DFT results

At the rev-vdW-DF2//r2SCAN+rVV10 level, the reaction MoO2Cl2 → MoOCl2* + O* on Cu(100), with half a layer of Cl in fourfold hollows (c(2×2)) (1.01 nm² cell) (remark: r2SCAN+rVV10 missed its lab check on barriers) shows a reaction barrier from the adsorbed state of 2.19 eV and a transition-state energy relative to the separated reactants of 1.84 eV.
At the ωB97M-V//r2SCAN+rVV10 level, the reaction MoO2Br* + H2 → MoHO2* + HBr on amorphous HfO2 surface of 6.7 OH/nm² carrying the O-MoO2Br* product of the MoO2Br2 step O-H* + MoO2Br2 → O-MoO2Br* + HBr (slab cell with a surface area of 1.19 nm²) (remark: not checked against measurements; one patch of a glass that a learned potential made) shows a reaction barrier from the adsorbed state of 1.47 eV, a transition-state energy relative to the separated reactants of 1.31 eV, an E(adsorbed products) − E(separated reactants) of 1.26 eV, a net reaction energy with reactants and products at infinite separation of 1.33 eV and a reaction energy for desorption of the gaseous product of 0.06 eV.
At the optB88-vdW//r2SCAN+rVV10 level, the reaction OMe* + MoCl5 → Cl* + MoCl4(OMe) on OCH3-terminated α-cristobalite SiO2(101) (4.9 OCH3/nm²) (slab cell with a surface area of 1.63 nm²) (remark: r2SCAN+rVV10 missed its lab check on barriers; an approximate top, which may be no true saddle) shows a reaction barrier from the adsorbed state of 1.24 eV and a transition-state energy relative to the separated reactants of 0.35 eV.
At the optB88-vdW//r2SCAN+rVV10 level, the reaction RuCp2 → C10H9Ru* + H* (by C-H scission; RuCp2 = bis(cyclopentadienyl)ruthenium) on clean (0001) facet of Co (slab cell with a surface area of 0.84 nm²) (remark: r2SCAN+rVV10 missed its lab check on barriers; a higher saddle may lie on the way; crowded by its periodic images; the adsorbed molecule has a nearly broken bond) shows a reaction barrier from the adsorbed state of 0.81 eV.
According to optB88-vdW//r2SCAN+rVV10, the reaction Mn(EtCp)2 → Mn(EtCp)* + EtCp* (Mn(EtCp)2 = bis(ethylcyclopentadienyl)manganese) on bare TiN(100) (1.16 nm² cell) (remark: r2SCAN+rVV10 missed its lab check on barriers; a higher saddle may lie on the way; a lower path may exist; a structure isn't fully relaxed; crowded by its periodic images; the adsorbed molecule has a nearly broken bond) has a reaction barrier from the adsorbed state of -0.08 eV.
At the HSE06-D3(BJ)//r2SCAN+rVV10 level, the reaction [C6H5N]H* + Ru(EtCp)2 → [C6H5N]Ru(EtCp)* + EtCpH (Ru(EtCp)2 = bis(ethylcyclopentadienyl)ruthenium) at a full inhibitor layer of aniline (bound by aniline + OH* → C6H6N* + H2O; 4.3 per nm²), less one molecule per cell, on amorphous InGaZnO4 with 6.9 OH per nm² (1.16 nm² cell) (remark: not checked against measurements; a higher saddle may lie on the way; crowded by its periodic images; one patch of a glass that a learned potential made; the slab has a lower form) shows a reaction barrier from the adsorbed state of 4.72 eV.
According to rev-vdW-DF2//r2SCAN+rVV10, the reaction Ru(C6H6)(chd·H)* + H2 → Ru(chd·H)(H2)* + C6H6 on amorphous MoO3 with 4.1 OH per nm² (a model of molybdenum's native oxide), carrying the product of O-H* + Ru(C6H6)(chd) → O-Ru(C6H6)(chd·H)* (slab cell with a surface area of 1.46 nm²) (remark: not checked against measurements; a lower path may exist; from a constrained structure, not a true saddle; its electronic state is in doubt; one patch of a glass that a learned potential made; the precursor's own reaction is doubtful) has a reaction barrier from the adsorbed state of 1.46 eV and a transition-state energy relative to the separated reactants of 1.34 eV.
At the HSE06-D3(BJ)//r2SCAN+rVV10 level, the reaction N-H* + Ru(acac)2(CO)2 → N-Ru(acac)(CO)2* + Hacac (Ru(acac)2(CO)2 = bis(acetylacetonato)dicarbonylruthenium) on a-Si3N4 with 4.3 NH2/nm² and 4.3 NH/nm² (slab cell with a surface area of 2.33 nm²) (remark: r2SCAN+rVV10 missed its lab check on barriers; its edge-sharing tetrahedra may be unusually reactive; one patch of a glass that a learned potential made; the saddle may be that of another motion; the slab has a lower form) shows a reaction barrier from the adsorbed state of 1.31 eV and a transition-state energy relative to the separated reactants of 0.16 eV.